Relaxed structures from a DFT study of these cases:
- N on O's site with added F near the interface of amorphous SiO2 on amorphous InGaZnO4
- N on O's site near the interface of amorphous SiO2 on amorphous InGaZnO4

They can include metastable forms and reference structures, such as a clean host or a free molecule. Learned potentials proposed many of the starting structures, and made any amorphous part.

A periodic cell (FGa20In20NO149Si35Zn20, charge +3, net moment 1 μB), relaxed in r2SCAN:
246
Lattice="11 0 0 0 11 0 0 0 26.3236" pbc="T T T"
O 4.745 10.234 0.113
O 7.656 9.927 0.237
Si 9.351 10.072 0.159
O 6.745 1.86 0.436
O 1.566 7.432 0.534
O 9.798 0.522 0.585
Zn 8.872 2.125 0.602
O 4.665 3.708 0.607
Zn 0.462 5.747 0.588
Ga 6.294 0.122 0.722
O 2.163 2.464 0.77
In 5.381 5.766 0.878
O 2.092 10.356 0.866
O 9.55 5.996 0.988
O 6.556 7.48 1.186
O 10.034 8.997 1.209
In 8.575 7.551 1.79
Ga 0.942 8.691 1.877
Zn 3.027 3.829 1.976
In 1.91 0.962 2.218
O 9.107 3.237 2.17
O 1.109 4.708 2.227
O 6.054 10.747 2.496
O 4.301 5.388 2.681
Zn 4.654 9.312 2.657
O 2.783 8.401 2.845
Ga 10.735 3.587 2.877
O 6 2.808 3.142
O 0.08 7.455 3.123
O 0.759 10.18 3.232
O 0.527 2.01 3.406
Zn 7.875 2.485 3.391
O 3.528 10.894 3.366
O 3.196 2.507 3.499
O 8.18 8.466 3.617
Ga 5.549 4.474 3.744
Zn 7.496 10.242 3.729
Zn 3.707 6.939 3.767
O 7.016 5.568 3.946
Zn 0.875 5.873 3.89
In 5.075 1.155 3.982
O 8.601 0.802 4.083
Ga 2.316 9.745 4.146
O 5.163 8.19 4.303
O 10.407 4.506 4.527
In 10.663 0.559 4.635
In 9.992 8.158 4.734
Zn 6.9 7.382 4.766
O 2.45 6.113 5.056
Ga 2.584 2.132 5.194
O 6.286 10.839 5.259
O 4.779 4.507 5.442
In 8.388 4.859 5.395
O 1.724 0.524 5.509
O 7.352 2.995 5.471
O 8.676 6.883 5.844
O 2.716 9.016 5.755
O 9.984 9.925 5.754
O 4.307 1.8 5.973
Zn 5.12 9.323 5.973
In 7.948 1.035 6.171
O 0.27 7.192 6.17
O 10.062 1.781 6.332
Zn 10.861 3.571 6.259
Ga 3.202 4.898 6.334
O 1.889 3.479 6.363
Ga 2.044 7.48 6.53
Ga 5.713 3.304 6.571
O 6.277 7.957 6.958
O 9.516 4.708 7.285
In 2.124 10.456 7.321
O 6.703 4.769 7.372
Ga 9.999 6.608 7.415
O 3.348 6.411 7.491
O 6.268 1.764 7.587
Zn 5.505 6.299 7.614
Zn 10.007 9.793 7.659
O 4.359 10.076 7.671
Ga 4.618 0.92 7.778
O 4.024 3.832 7.906
O 7.963 10.614 7.862
Ga 7.495 8.752 8.077
O 1.757 8.573 8.237
Zn 10.41 1.617 8.322
O 9.224 8.104 8.29
O 2.827 1.204 8.36
Ga 2.375 2.994 8.406
O 0.348 10.902 8.446
Ga 7.968 3.998 8.546
O 8.589 2.229 8.652
O 0.43 6.09 8.678
O 0.571 3.18 8.851
Ga 7.216 0.939 9.115
In 2.203 6.949 9.445
Ga 10.743 4.675 9.608
O 5.219 0.699 9.678
N 5.428 6.594 9.725
Zn 4.84 3.745 9.777
O 8.915 5.085 9.788
O 6.868 8.97 9.812
O 6.663 3.614 9.905
O 4.469 7.453 9.894
In 4.862 9.625 9.895
Zn 0.889 9.644 10.012
O 3.119 3.053 10.268
F 3.03 5.505 10.641
O 2.921 10.073 10.757
O 7.697 0.548 10.859
In 3.066 1.104 10.902
O 6.164 6.395 10.934
O 10.312 10.355 10.903
O 1.387 8.04 11.122
Ga 8.055 5.829 11.238
In 8.395 9.545 11.179
O 9.634 2.543 11.437
O 0.324 4.97 11.356
In 7.582 2.587 11.498
Zn 1.994 3.949 11.574
O 8.909 7.379 11.737
Ga 10.506 0.974 11.812
O 1.218 1.722 11.895
O 4.817 8.65 12.206
O 5.714 2.584 12.384
In 0.28 6.883 12.445
O 7.809 4.564 12.546
Ga 5.276 6.893 12.566
Zn 10.136 3.963 12.665
In 2.692 9.004 12.793
O 3.536 1.136 12.977
O 4.529 5.405 13.189
O 7.639 9.485 13.23
O 9.885 0.158 13.423
O 2.287 6.846 13.378
Si 5.011 1.577 13.488
O 2.276 4.126 13.478
O 5.942 0.245 13.568
O 10.207 5.644 13.742
Zn 8.676 7.905 13.679
O 10.54 8.491 13.669
Ga 5.754 9.412 13.695
O 1.375 10.356 13.729
Si 3.051 5.487 13.944
Zn 7.91 0.321 14.019
In 1.786 2.006 14.009
O 10.737 2.779 14.122
O 6.328 7.429 14.085
Si 10.847 10.014 14.142
O 8.085 2.254 14.249
In 6.416 3.821 14.159
O 4.064 9.261 14.591
O 4.997 2.457 14.809
Si 9.45 2.663 15.095
Si 9.715 5.594 15.28
O 8.5 6.757 15.328
O 3.307 5.625 15.522
Si 6.827 6.676 15.505
O 9.064 4.16 15.625
O 6.362 5.187 15.596
O 10.368 10.123 15.699
O 2.021 2.134 15.979
Si 3.995 9.784 16.157
O 9.765 1.641 16.292
O 10.931 5.897 16.252
O 5.409 10.58 16.264
O 2.695 10.663 16.443
O 7.902 10.885 16.403
Si 9.519 0.086 16.69
O 6.391 7.566 16.753
O 4.352 3.777 17.103
Si 3.509 5.13 17.057
Si 6.508 0.236 17.25
Si 2.404 1.116 17.151
O 4.047 8.595 17.226
O 6.267 1.827 17.375
O 2.013 4.976 17.671
Si 0.516 5.585 17.734
Si 5.151 7.585 17.838
O 4.399 6.174 17.928
O 3.743 1.462 18.013
Si 4.928 2.564 17.976
O 1.202 1.005 18.216
O 9.893 10.791 18.212
O 0.545 7.045 18.413
O 10.519 4.578 18.516
O 6.503 10.57 18.716
Si 10.886 0.749 19.098
O 5.811 8.099 19.226
O 10.011 2.092 19.33
O 5.362 3.109 19.438
O 2.626 8.083 19.703
Si 10.306 3.603 19.799
Si 1.167 7.394 19.85
Si 5.914 9.604 19.884
O 4.387 9.948 20.31
O 3.125 4.017 20.418
O 0.29 0.059 20.485
O 0.198 8.427 20.619
O 0.654 3.509 20.668
Si 4.704 3.87 20.692
O 1.333 6.023 20.674
O 9.108 4.165 20.755
O 5.251 5.387 20.891
Si 3.371 8.853 20.926
Si 1.781 4.545 21.118
O 6.77 9.738 21.239
Si 0.65 9.78 21.397
O 2.233 9.658 21.748
O 4.114 7.706 21.819
O 4.959 3.027 22.047
Si 5.037 6.411 22.126
Si 8.835 3.971 22.337
O 6.518 6.924 22.488
O 7.536 3.059 22.585
O 1.953 4.602 22.717
O 6.089 0.823 22.808
O 10.864 9.882 22.783
Si 6.773 10.357 22.764
O 8.943 8.044 22.915
Si 6.107 2.415 23
O 10.179 3.393 23.024
O 8.585 5.402 23.143
O 8.345 10.604 23.116
Si 7.892 6.891 23.293
O 4.379 5.553 23.37
Si 9.467 9.5 23.45
O 6.09 9.385 23.845
Si 2.932 5.01 23.916
O 5.758 2.808 24.543
Si 10.592 3.376 24.593
O 2.329 6.302 24.714
O 0.757 2.287 24.85
O 2.983 3.668 24.851
O 7.602 6.942 24.905
O 9.735 9.469 25.038
O 2.813 9.05 25.093
O 3.001 0.875 25.196
O 10.928 4.856 25.214
O 9.145 3.104 25.325
Si 2.26 2.33 25.465
In 8.725 5.209 25.612
In 6.159 8.436 25.622
Si 2.738 7.525 25.691
Si 3.143 10.418 25.932
Si 5.96 3.167 26.101
O 4.298 7.234 26.147
O 6.882 4.518 26.305

A periodic cell (FGa20In20NO149Si35Zn20, charge +2, net moment 2 μB), relaxed in r2SCAN:
246
Lattice="11 0 0 0 11 0 0 0 26.3236" pbc="T T T"
O 6.862 4.534 0
Si 9.373 10.109 0.131
O 7.708 10.096 0.211
O 4.697 10.267 0.173
O 6.725 1.889 0.389
Zn 8.763 2.132 0.529
Zn 0.487 5.735 0.486
O 1.615 7.402 0.523
O 9.953 0.574 0.581
O 4.622 3.702 0.625
Ga 6.253 0.163 0.744
O 2.007 2.4 0.666
O 1.954 10.305 0.705
In 5.467 5.805 1.015
O 9.582 5.966 0.958
O 6.715 7.496 1.139
O 10.057 9.033 1.14
In 0.885 0.84 1.593
Zn 2.941 3.699 1.9
In 8.712 7.55 1.858
Ga 0.983 8.664 1.863
O 9.08 3.135 2.134
O 1.063 4.693 2.124
O 6.097 10.831 2.517
O 4.248 5.495 2.66
Zn 4.57 9.532 2.657
Ga 10.697 3.605 2.808
O 2.718 8.587 2.788
O 10.957 7.476 3.036
O 0.643 10.255 3.088
O 6.041 2.838 3.22
O 3.526 0.111 3.347
O 0.534 2.027 3.296
Zn 7.872 2.429 3.421
Zn 3.689 7.113 3.643
O 8.187 8.525 3.629
O 3.399 3.087 3.694
Ga 5.274 4.416 3.806
Zn 0.799 5.896 3.754
Zn 7.42 10.253 3.849
O 6.805 5.561 3.898
In 5.089 1.219 4.059
Ga 2.245 10.03 4.07
O 8.58 0.804 4.221
O 5.138 8.328 4.221
O 10.33 4.515 4.429
In 10.651 0.588 4.66
Zn 6.792 7.394 4.742
O 2.384 6.229 4.822
In 9.96 8.15 4.772
Ga 2.572 2.203 5.035
In 8.324 4.929 5.195
O 6.218 10.916 5.322
O 1.744 0.607 5.392
O 4.761 4.631 5.627
O 2.606 9.06 5.607
O 7.302 3.106 5.672
O 8.542 6.914 5.778
O 10.602 9.801 5.773
O 4.221 1.942 6.029
Ga 3.022 5.014 6.046
Zn 5.038 9.363 5.955
O 0.181 6.921 6.066
Zn 10.69 3.6 6.194
O 10.145 1.777 6.328
O 1.799 3.545 6.279
In 7.898 1.109 6.357
Ga 1.888 7.541 6.407
Ga 5.704 3.384 6.676
O 6.134 7.924 6.932
O 9.32 4.712 7.197
In 1.947 10.424 7.212
O 3.119 6.341 7.353
Ga 9.96 6.529 7.441
O 8.126 10.376 7.515
Zn 9.992 9.677 7.624
O 4.204 10.098 7.623
O 6.059 1.774 7.699
Ga 4.426 0.928 7.755
O 6.326 4.714 7.94
Zn 5.071 6.65 7.914
O 1.566 8.521 8.047
Ga 7.456 8.698 7.974
Ga 1.923 2.855 8.103
O 3.592 3.79 8.238
O 2.635 1.206 8.284
O 8.451 2.09 8.345
O 9.177 7.984 8.28
Zn 10.253 1.456 8.377
Ga 8.043 3.941 8.526
O 0.283 10.846 8.473
O 0.401 5.976 8.66
O 0.305 3.111 8.85
Ga 6.851 1.384 9.406
In 2.11 7.013 9.386
N 3.928 3.783 9.521
O 4.233 7.45 9.62
Ga 10.687 4.654 9.7
O 6.806 9.006 9.692
O 4.956 0.7 9.758
O 8.879 5.045 9.816
In 4.734 9.524 9.812
Zn 5.666 4.474 9.916
O 6.974 3.157 10.038
Zn 0.88 9.759 10.093
O 2.967 3.175 10.23
O 6.24 6.043 10.79
O 2.807 10.123 10.795
O 7.614 0.593 10.862
O 10.294 10.464 10.936
In 3.207 1.126 11.008
F 3.019 5.733 10.957
In 8.358 9.61 11.018
O 1.289 8.059 11.063
Ga 8.009 5.845 11.306
O 9.737 2.564 11.431
O 0.326 5.015 11.383
Ga 4.713 6.793 11.473
Zn 1.909 3.988 11.719
O 8.947 7.364 11.729
Ga 10.616 1.022 11.898
O 1.339 1.853 11.909
In 7.729 2.465 11.926
O 4.76 8.588 12.059
O 5.679 2.576 12.365
In 0.152 6.98 12.416
O 7.833 4.548 12.63
Zn 10.13 4.008 12.698
In 2.688 9.016 12.802
O 7.624 9.55 12.992
O 3.57 1.181 13.093
O 4.541 5.74 13.09
O 2.192 6.944 13.421
O 9.934 0.191 13.472
O 2.413 4.22 13.54
Si 5.081 1.6 13.57
Ga 5.772 9.259 13.575
O 5.917 0.206 13.664
O 10.217 5.652 13.739
Zn 8.543 7.941 13.66
O 10.439 8.511 13.707
O 1.368 10.334 13.733
In 6.029 4.25 13.906
Si 3.094 5.669 13.934
Zn 7.899 0.213 14.031
In 1.865 2.103 14.072
O 8.181 2.142 14.137
O 10.805 2.779 14.111
Si 10.845 10.008 14.166
O 6.59 7.736 14.376
O 4.081 9.262 14.535
O 5.092 2.605 14.803
Si 9.473 2.623 15.044
Si 9.753 5.561 15.285
O 3.432 5.704 15.511
O 8.628 6.747 15.479
O 9.108 4.112 15.592
O 6.384 5.314 15.552
Si 6.962 6.776 15.644
O 10.406 10.11 15.738
O 2.072 2.118 16.038
Si 4.054 9.746 16.109
O 0.045 5.808 16.188
O 9.776 1.627 16.272
O 5.419 10.6 16.285
O 7.923 10.854 16.422
O 2.756 10.616 16.471
Si 9.537 0.081 16.692
Si 3.59 5.156 17.041
O 6.588 7.477 17.038
O 4.409 3.788 17.085
O 4.167 8.528 17.147
Si 2.468 1.069 17.172
Si 6.53 0.224 17.259
O 6.318 1.818 17.401
O 2.091 4.976 17.643
Si 0.594 5.577 17.68
Si 5.218 7.559 17.908
O 3.797 1.464 18.027
Si 4.977 2.573 17.958
O 4.434 6.161 17.996
O 1.266 0.948 18.24
O 9.908 10.807 18.224
O 0.608 7.053 18.342
O 10.581 4.608 18.492
O 6.513 10.556 18.734
Si 10.92 0.758 19.082
O 10.072 2.12 19.288
O 5.735 8.118 19.345
O 5.384 3.132 19.43
O 2.645 8.139 19.663
Si 10.335 3.631 19.757
Si 1.191 7.432 19.784
Si 5.895 9.642 19.92
O 3.134 4.071 20.39
O 4.375 10.018 20.358
O 0.291 0.101 20.497
O 0.203 8.464 20.538
O 1.355 6.082 20.648
O 0.657 3.565 20.672
Si 4.709 3.896 20.666
O 9.094 4.168 20.676
O 5.286 5.401 20.887
Si 3.372 8.879 20.915
Si 1.792 4.602 21.091
O 6.749 9.784 21.279
Si 0.65 9.794 21.358
O 2.22 9.654 21.745
O 4.091 7.713 21.808
O 4.917 3.042 22.028
Si 5.041 6.437 22.104
Si 8.803 3.999 22.253
O 7.492 3.112 22.531
O 6.507 6.99 22.475
O 1.965 4.654 22.693
O 10.863 9.888 22.744
Si 6.768 10.408 22.794
O 6.072 0.867 22.851
O 10.128 3.39 22.95
O 8.93 8.097 22.893
Si 6.075 2.465 22.987
O 8.587 5.441 23.037
O 8.348 10.668 23.1
Si 7.899 6.916 23.244
O 4.403 5.561 23.349
Si 9.461 9.552 23.411
Si 2.965 5.003 23.892
O 6.12 9.443 23.905
O 5.741 2.889 24.525
Si 10.565 3.379 24.506
O 0.732 2.274 24.72
O 2.991 3.628 24.787
O 2.386 6.26 24.753
O 7.636 6.935 24.858
O 9.757 9.571 24.996
O 2.978 0.848 25.122
O 10.902 4.856 25.123
O 2.902 9.003 25.063
O 9.136 3.094 25.275
Si 2.23 2.304 25.364
In 8.705 5.216 25.599
In 6.212 8.422 25.637
Si 2.816 7.496 25.707
Si 3.128 10.403 25.891
Si 5.91 3.208 26.097
O 4.372 7.221 26.178

A periodic cell (FGa20In20NO149Si35Zn20, charge +2, net moment 2 μB), relaxed in r2SCAN:
246
Lattice="11 0 0 0 11 0 0 0 26.3236" pbc="T T T"
Si 9.353 10.136 0.089
O 4.753 10.281 0.126
O 7.664 10.002 0.215
O 9.815 0.597 0.442
O 6.745 1.917 0.438
Zn 0.526 5.782 0.471
Zn 8.861 2.177 0.582
O 4.676 3.79 0.608
O 1.579 7.494 0.551
Ga 6.297 0.178 0.728
O 2.17 2.511 0.722
O 2.116 10.427 0.846
O 9.629 6.029 0.918
In 5.472 5.815 0.968
O 10.082 9.097 1.142
O 6.704 7.492 1.175
In 8.752 7.598 1.786
Zn 3.017 3.899 1.929
Ga 0.913 8.78 1.89
O 9.083 3.299 2.137
In 1.912 1.035 2.198
O 1.104 4.783 2.153
O 6.027 10.81 2.492
Zn 4.543 9.438 2.588
O 4.253 5.462 2.684
Ga 10.734 3.651 2.799
O 2.675 8.498 2.842
O 5.956 2.851 3.133
O 10.896 7.571 3.151
O 0.721 10.308 3.168
O 0.506 2.086 3.337
O 3.174 2.582 3.449
Zn 7.829 2.553 3.352
O 3.502 10.953 3.396
O 8.152 8.598 3.521
O 7.013 5.52 3.628
Zn 3.594 7.024 3.743
Zn 7.494 10.383 3.739
Ga 5.474 4.5 3.751
Zn 0.82 5.989 3.777
In 5.047 1.226 4.016
O 8.593 0.934 4.107
Zn 6.76 7.366 4.238
O 5.08 8.286 4.213
Ga 2.223 9.859 4.172
O 10.411 4.604 4.433
In 10.648 0.648 4.609
In 9.762 8.197 4.85
O 2.354 6.2 4.996
Ga 2.554 2.241 5.16
In 8.442 4.891 5.184
O 6.326 10.998 5.243
O 1.73 0.602 5.447
O 7.293 3.165 5.485
O 4.834 4.777 5.489
O 8.175 6.879 5.69
O 2.356 8.996 5.736
O 9.989 10.003 5.766
O 4.285 1.998 5.933
Zn 5.189 9.467 5.858
O 10.133 1.964 6.217
Zn 10.911 3.763 6.245
O 10.949 7.089 6.184
In 7.98 1.236 6.258
O 1.893 3.578 6.29
Ga 3.163 5.019 6.339
Ga 1.715 7.477 6.483
Ga 5.632 3.451 6.649
Zn 6.594 6.534 7.044
O 6.314 8.348 6.976
O 9.454 4.843 7.226
O 4.19 10.262 7.322
In 2.084 10.528 7.287
O 6.211 1.851 7.563
O 6.667 4.781 7.627
O 2.528 6.232 7.564
Ga 4.594 0.981 7.737
Ga 9.961 6.624 7.686
Zn 10.039 9.9 7.7
O 4.073 3.997 7.899
O 7.989 10.803 7.941
Zn 10.527 1.778 8.209
O 9.138 8.209 8.204
O 1.449 8.696 8.247
Ga 7.468 9.044 8.165
O 0.368 0.082 8.396
O 2.859 1.354 8.438
O 8.668 2.247 8.396
Ga 2.497 3.168 8.516
Ga 8.043 3.966 8.573
O 4.919 6.828 8.69
O 0.654 3.346 8.829
O 0.156 6.252 9.047
N 4.239 7.762 9.086
Ga 7.154 1.225 9.209
In 2.042 7.072 9.451
O 5.196 0.602 9.642
O 6.765 3.134 9.85
Zn 5.129 4.189 9.763
Ga 10.717 4.633 9.797
O 8.879 4.989 9.89
O 6.909 8.937 9.921
Zn 0.985 9.762 10.003
In 4.921 9.58 10.121
O 3.306 3.305 10.319
In 3.266 1.23 10.821
O 6.102 5.777 10.812
O 2.951 10.162 10.818
O 10.381 10.407 10.832
O 7.757 0.593 10.867
F 3.332 5.977 10.867
O 1.39 8.11 11.195
In 8.487 9.58 11.175
O 9.744 2.612 11.338
Ga 7.901 5.784 11.306
O 0.47 4.964 11.446
Ga 10.59 1.023 11.749
In 7.682 2.542 11.71
Zn 2.06 3.868 11.674
O 8.892 7.285 11.749
O 1.319 1.782 11.816
Ga 4.872 6.547 11.881
O 4.796 8.407 12.086
O 5.72 2.522 12.405
In 0.245 6.898 12.454
Zn 10.174 3.97 12.698
O 7.861 4.49 12.651
In 2.679 9.009 12.805
O 3.558 1.141 12.96
O 7.663 9.454 13.115
O 9.895 0.154 13.32
O 4.563 5.475 13.319
O 2.263 6.832 13.427
O 5.874 0.078 13.523
Si 5.051 1.487 13.51
O 2.34 4.108 13.563
O 10.475 8.495 13.627
Ga 5.789 9.16 13.631
Zn 8.586 7.812 13.684
O 1.353 10.371 13.734
O 10.231 5.622 13.757
Zn 7.855 0.236 13.933
In 1.814 1.924 13.985
Si 3.048 5.511 14.025
O 8.119 2.139 14.134
O 10.765 2.696 14.078
In 6.195 3.966 14.079
Si 10.809 10.013 14.085
O 6.508 7.55 14.324
O 4.057 9.201 14.519
O 5.085 2.369 14.835
Si 9.441 2.579 15.019
Si 9.752 5.512 15.295
O 8.606 6.696 15.458
O 9.09 4.07 15.572
O 6.413 5.184 15.634
O 3.296 5.633 15.607
Si 6.928 6.67 15.639
O 10.323 10.105 15.642
O 2.055 2.02 15.955
Si 4.023 9.685 16.103
O 0.025 5.742 16.224
O 5.392 10.54 16.246
O 9.738 1.596 16.257
O 7.879 10.825 16.41
O 2.716 10.536 16.464
Si 9.49 0.049 16.657
O 6.545 7.414 17.006
Si 2.429 1.01 17.13
O 4.359 3.728 17.099
Si 3.523 5.088 17.117
O 4.142 8.461 17.13
Si 6.489 0.181 17.238
O 6.272 1.772 17.403
Si 0.546 5.522 17.732
O 2.038 4.901 17.754
Si 5.19 7.499 17.905
O 3.752 1.395 18
Si 4.926 2.509 17.971
O 4.401 6.105 18.028
O 1.223 0.926 18.194
O 9.89 10.761 18.178
O 0.555 7.013 18.356
O 10.514 4.566 18.529
O 6.473 10.506 18.705
Si 10.892 0.712 19.056
O 10.048 2.07 19.301
O 5.719 8.075 19.328
O 5.323 3.063 19.445
O 2.601 8.113 19.65
Si 10.302 3.578 19.794
Si 1.155 7.395 19.793
Si 5.864 9.602 19.902
O 4.343 9.981 20.325
O 0.274 0.04 20.46
O 3.101 4 20.454
O 1.341 6.039 20.636
O 0.169 8.413 20.564
O 0.629 3.53 20.702
Si 4.682 3.847 20.692
O 9.069 4.111 20.721
O 5.243 5.362 20.876
Si 3.34 8.851 20.897
Si 1.762 4.57 21.128
O 6.72 9.766 21.255
Si 0.621 9.756 21.361
O 2.194 9.622 21.739
O 4.075 7.691 21.778
O 4.939 3.02 22.057
Si 5.021 6.414 22.085
Si 8.807 3.957 22.307
O 6.499 6.945 22.431
O 7.516 3.045 22.584
O 1.93 4.693 22.728
O 10.833 9.869 22.745
O 8.915 8.05 22.85
Si 6.743 10.367 22.78
O 6.052 0.828 22.868
Si 6.084 2.424 23.018
O 10.156 3.387 22.989
O 8.562 5.405 23.078
O 8.322 10.617 23.093
Si 7.87 6.892 23.236
O 4.383 5.577 23.351
Si 9.433 9.497 23.404
Si 2.945 5.044 23.918
O 6.088 9.377 23.861
Si 10.599 3.404 24.548
O 5.75 2.853 24.552
O 0.767 2.316 24.799
O 3.006 3.676 24.806
O 2.395 6.311 24.794
O 7.602 6.946 24.849
O 9.689 9.448 24.993
O 10.95 4.896 25.123
O 2.855 9.071 25.102
O 3.017 0.902 25.151
O 9.162 3.157 25.307
Si 2.267 2.352 25.422
In 8.737 5.25 25.58
Si 2.79 7.564 25.747
In 6.218 8.456 25.651
Si 3.163 10.46 25.917
Si 5.96 3.228 26.105
O 4.344 7.295 26.244
O 6.906 4.559 26.298

A periodic cell (FGa20In20NO149Si35Zn20, charge +1, net moment 1 μB), relaxed in r2SCAN:
246
Lattice="11 0 0 0 11 0 0 0 26.3236" pbc="T T T"
Si 9.337 10.051 0.13
O 4.768 10.276 0.059
O 7.643 9.943 0.178
O 6.745 1.872 0.371
O 9.791 0.518 0.477
O 1.544 7.464 0.517
Zn 8.867 2.121 0.589
O 4.658 3.73 0.557
Zn 0.456 5.756 0.618
Ga 6.305 0.145 0.71
O 2.17 2.507 0.734
O 2.124 10.43 0.814
In 5.391 5.782 0.88
O 9.543 5.995 0.996
O 6.601 7.472 1.173
O 9.998 9.002 1.212
In 8.602 7.531 1.881
Ga 0.925 8.674 1.915
Zn 3.007 3.864 1.982
In 1.925 0.993 2.194
O 9.078 3.172 2.18
O 1.078 4.715 2.235
O 6.092 10.746 2.47
O 4.32 5.379 2.657
Zn 4.665 9.326 2.655
O 2.755 8.414 2.814
Ga 10.697 3.583 2.886
O 6.027 2.793 3.076
O 0.02 7.437 3.113
O 0.784 10.21 3.149
O 3.557 10.902 3.302
O 0.509 2.005 3.37
Zn 7.904 2.416 3.471
O 3.187 2.518 3.457
Ga 5.586 4.454 3.717
Zn 3.704 6.953 3.727
O 8.176 8.455 3.692
Zn 7.441 10.214 3.808
In 5.086 1.172 3.966
O 7.039 5.559 3.965
Zn 0.815 5.86 3.964
Ga 2.319 9.795 4.122
O 8.631 0.701 4.186
O 5.172 8.184 4.236
O 10.334 4.498 4.513
In 10.699 0.529 4.631
In 9.975 8.109 4.792
Zn 6.85 7.345 4.854
O 2.488 6.104 4.991
Ga 2.603 2.179 5.174
O 6.211 10.838 5.247
O 1.807 0.526 5.414
O 7.346 2.902 5.412
O 4.803 4.466 5.391
In 8.292 4.833 5.535
O 2.759 8.985 5.684
O 10.577 9.777 5.785
O 4.311 1.816 5.931
O 8.627 6.886 5.911
Zn 5.046 9.345 5.928
O 0.255 6.928 6.072
Zn 10.888 3.591 6.215
In 7.989 1.067 6.303
O 10.18 1.778 6.293
O 1.91 3.525 6.324
Ga 3.267 4.934 6.306
Ga 1.973 7.481 6.447
Ga 5.703 3.302 6.593
O 6.179 7.972 6.927
In 2.036 10.458 7.245
O 6.858 4.602 7.331
O 9.592 4.679 7.326
Ga 10.01 6.572 7.445
O 3.207 6.421 7.477
O 6.207 1.676 7.596
O 4.257 10.089 7.649
O 8.179 10.424 7.569
Ga 4.532 0.914 7.718
Zn 10.069 9.727 7.664
O 4.061 3.824 7.83
O 1.536 8.572 8.025
Ga 7.513 8.734 7.961
Zn 5.093 6.877 8.094
O 2.77 1.25 8.277
Zn 10.458 1.615 8.298
O 9.223 8.035 8.322
O 8.593 2.109 8.438
Ga 2.4 3.042 8.38
Ga 8.049 3.91 8.55
O 0.36 10.923 8.479
O 0.399 6.106 8.738
O 0.601 3.188 8.875
Ga 6.971 1.356 9.335
In 2.077 7.131 9.421
N 5.694 5.694 9.532
Ga 10.741 4.658 9.63
O 5.053 0.747 9.73
Zn 4.953 3.889 9.702
O 6.813 9.049 9.667
O 4.091 7.709 9.777
O 6.76 3.177 9.883
O 8.895 4.981 9.862
In 4.763 9.662 9.863
Zn 0.904 9.86 10.098
O 3.182 3.197 10.228
O 6.229 6.313 10.693
O 2.796 10.24 10.811
O 7.644 0.652 10.891
In 3.19 1.244 10.934
F 3.059 5.766 10.864
O 10.264 10.476 10.901
In 8.346 9.635 10.986
O 1.277 8.166 11.119
O 0.403 5.037 11.337
Ga 8.027 5.858 11.26
O 9.689 2.628 11.428
Ga 4.589 6.905 11.498
Zn 2.049 4.002 11.565
O 8.927 7.381 11.71
Ga 10.541 1.049 11.842
In 7.656 2.622 11.807
O 1.26 1.832 11.912
O 4.732 8.675 12.119
O 5.627 2.577 12.329
In 0.138 6.992 12.395
O 7.608 4.648 12.561
Zn 10.372 3.966 12.66
In 2.648 9.123 12.794
O 7.575 9.557 12.941
O 3.539 1.163 13.048
O 4.492 5.786 13.044
O 9.886 0.207 13.429
O 2.162 6.977 13.389
Si 5.035 1.611 13.536
O 2.368 4.239 13.461
Zn 8.505 7.976 13.638
Ga 5.729 9.31 13.619
O 5.886 0.23 13.678
O 10.169 5.63 13.683
O 10.409 8.532 13.686
Zn 7.874 0.289 13.828
O 1.319 10.387 13.776
In 5.937 4.275 13.884
Si 3.034 5.681 13.888
In 1.826 2.06 14.02
O 8.138 2.2 14.046
O 10.785 2.78 14.145
Si 10.788 10.035 14.154
O 6.55 7.798 14.402
O 4.01 9.306 14.553
O 5.019 2.627 14.763
Si 9.401 2.642 15.001
Si 9.703 5.558 15.235
O 8.59 6.757 15.425
O 6.326 5.348 15.519
O 3.388 5.695 15.465
O 9.033 4.128 15.552
Si 6.925 6.798 15.633
O 10.324 10.134 15.714
O 2.056 2.098 15.99
Si 3.989 9.763 16.13
O 9.662 1.645 16.24
O 10.982 5.793 16.165
O 5.343 10.631 16.294
O 2.684 10.603 16.537
O 7.855 10.835 16.457
Si 9.457 0.099 16.677
Si 3.549 5.161 17.001
O 6.569 7.465 17.049
O 4.376 3.798 17.05
O 4.141 8.524 17.136
Si 2.418 1.092 17.171
Si 6.472 0.234 17.26
O 6.273 1.833 17.381
O 2.048 4.97 17.598
Si 0.549 5.569 17.655
Si 4.937 2.592 17.939
Si 5.187 7.557 17.901
O 3.748 1.495 18.022
O 4.388 6.164 17.964
O 1.212 1.026 18.24
O 9.876 10.834 18.199
O 0.585 7.049 18.311
O 10.554 4.603 18.496
O 6.441 10.578 18.738
Si 10.873 0.774 19.081
O 10.015 2.127 19.32
O 5.693 8.123 19.338
O 5.364 3.16 19.399
O 2.618 8.148 19.649
Si 10.315 3.638 19.776
Si 1.172 7.422 19.757
Si 5.858 9.645 19.922
O 3.118 4.015 20.415
O 4.344 10.02 20.378
O 0.246 0.073 20.475
O 0.173 8.434 20.525
O 1.36 6.057 20.59
O 0.649 3.549 20.669
Si 4.702 3.892 20.662
O 9.113 4.198 20.729
O 5.226 5.416 20.864
Si 3.334 8.88 20.915
Si 1.782 4.589 21.09
O 6.748 9.782 21.256
Si 0.599 9.771 21.352
O 2.171 9.644 21.736
O 4.059 7.716 21.801
O 4.981 3.04 22.006
Si 5.009 6.439 22.097
Si 8.834 3.983 22.309
O 6.491 6.955 22.444
O 7.557 3.036 22.534
O 1.939 4.697 22.687
O 10.813 9.852 22.738
O 6.074 0.84 22.847
Si 6.747 10.368 22.79
O 8.907 8.037 22.876
Si 6.116 2.438 22.98
O 10.179 3.429 23.011
O 8.543 5.405 23.104
O 8.319 10.598 23.155
O 4.377 5.578 23.348
Si 7.854 6.89 23.264
Si 9.436 9.476 23.444
O 6.057 9.373 23.837
Si 2.924 5.059 23.898
O 5.777 2.887 24.503
Si 10.591 3.413 24.585
O 2.343 6.346 24.709
O 0.761 2.325 24.82
O 2.976 3.701 24.799
O 7.571 6.939 24.872
O 9.732 9.4 25.023
O 3.023 0.922 25.137
O 2.828 9.081 25.075
O 10.926 4.896 25.2
O 9.151 3.135 25.32
Si 2.267 2.364 25.436
In 8.721 5.24 25.616
In 6.165 8.456 25.639
Si 2.737 7.567 25.699
Si 3.165 10.467 25.895
Si 5.963 3.195 26.077
O 4.293 7.269 26.172
O 6.892 4.536 26.307
